DFT results

formula; symmetry; system; theory; remark; result
NiAuRuAl; No. 47; pressurized to 9 GPa; PBEsol; -; "near-Fermi-level density of states (DOS, window half-width ≈ 0.2 eV) 0.837 states/eV per atom; average Fermi velocity 2.573 10⁵ m/s"
InBNSb; P3m1; +2.4% biaxial strain in the (0001) plane, other dimensions held; r²SCAN; -; "near-Fermi-level density of states (DOS, window half-width ≈ 0.2 eV) 0.124 states/eV per atom; E(ε) − E(0) 13.90 meV/atom; mean in-plane stress σ_∥ (positive = tensile) 5.146 GPa"
B2 indium(II) telluride; -; -; revPBE; doubtful; near-Fermi-level density of states (DOS, window half-width ≈ 0.2 eV) 0.551 states/eV per atom
SrTaNb2O6; Amm2; -1% biaxial strain in the (100) plane; r²SCAN; -; "near-Fermi-level density of states (DOS, window half-width ≈ 0.2 eV) 0.272 states/eV per atom; E(ε) − E(0) 3.782 meV/atom; mean in-plane stress σ_∥ (positive = tensile) -4.692 GPa"